[PBEsol] (110) chalcopyrite AlGaAs2 surface, 6.0 Å film: CBM depth below vacuum = 5.00 eV
[WC] (100) MgRbSb surface (P4/nmm), 7.3 Å film: CBM depth below vacuum = 2.88 eV
[r²SCAN+rVV10] (010) K2BC3N3 surface (Fdd2), 13.3 Å film: CBM depth below vacuum = 1.28 eV
[HSEsol] ScPbIO6 (P312), (11-20) surface, 10.7 Å film: CBM depth below vacuum = 4.56 eV
[HSE06] Pt2S3Se, atomically thin sheet: CBM depth below vacuum = 4.28 eV
[r2SCAN] (10-10) YLi3As2 surface (P-3m1), 10.9 Å film: CBM depth below vacuum = 3.50 eV
[HSE06] (11-20) Ti2CeO6 surface (P-31m), 10.1 Å film: CBM depth below vacuum = 4.39 eV
[r²SCAN+rVV10] lead zirconate (PbZrO3) (P21/c), (001) face, 11.3 Å film: CBM depth below vacuum = 2.41 eV
[HSE06+D3] Sn2HfS3Se3 (R3), atomically thin sheet, 1 layer (remark: doubtful): CBM depth below vacuum = 5.41 eV
[SG4] (010) HgCaSrAs2 surface (Cmc21), 17.0 Å film: CBM depth below vacuum = 2.29 eV
[r2SCAN] CoMn2O6 (P-31m), atomically thin sheet, 1 layer: CBM depth below vacuum = 7.72 eV
[r²SCAN+D3(BJ)] Mo3WSe4Te4 (Cm), atomically thin sheet, 2 layers (remark: doubtful): CBM depth below vacuum = 4.88 eV
[vdW-DF-cx] (11-20) Zn3Cd2S2Te3 surface (R3m), 6.3 Å film: CBM depth below vacuum = 3.62 eV
[HSE06@PBE] (11-20) CsO3Cl surface (R3m), 6.3 Å film: CBM depth below vacuum = 0.82 eV
[rMS-RPBEl] Hg5S2Te3 (I-4m2), (100) surface, 6.7 Å film (remark: doubtful: the cell's symmetry or starting geometry may have kept it from a lower structure): CBM depth below vacuum = 4.45 eV
[PBEsol] (100) AlIn2AsSb2 surface (I-4m2), 8.8 Å film: CBM depth below vacuum = 3.98 eV